Calculated properties

Q: What does r2SCAN meta-GGA give for substitutional Zn on the Mg site in BaCa2Mg [P4/mmm] (1 in 8)?
A: The substitution energy is -0.18 eV.